Simulation summary

compound  symmetry  system  measured  theory  result
Pb6S2SeTe3  Pmmm  -  -  r2SCAN meta-GGA  volume 31.5 Å³ per atom
C3H12AlN  R3m  -  -  revPBE0  calculated band-gap energy 7.60 eV
Pt3NiGe4  Pm  -  -  HSE06 hybrid DFT  volume 15.5 Å³ per atom
Sc4AsS4  C2/m  uniaxially strained by +3% along [100]  -  DFT (PBEsol)  volume 20.0 Å³ per atom
Ir2Pd2CoNi3Si4  Pmm2  -  -  DFT (PBEsol)  volume 12.2 Å³ per atom
NbMo2O6  P4_2/mnm  -1.5% (100) biaxial strain  -  PBEsol+DMFT  largest persistent d-electron local moment in the paramagnet 0.323 μB; highest instantaneous on-site magnetic moment of the d electrons 1.672 μB; quasiparticle mass enhancement factor m*/mb 1.446
AuAl  P2_1/m  uniaxially strained by +0.5% along [001]  unstrained AuAl (distorted MnP (B31) type, P21/m): density = 11 g/cm³ (X-ray density, Guinier X-ray diffraction)  r2SCAN meta-GGA  cell parameter a 6.370 Å; unit cell dimension b 3.323 Å; unit-cell parameter c 6.472 Å; crystallographic density Dx 10.87 g/cm^3; mean nearest-neighbour (NN) spacing 2.602 Å; min. Au–1NN distance 2.591 Å
Hf3NiO  Cmcm  -  -  DFT (PBEsol)  volume 15.1 Å³ per atom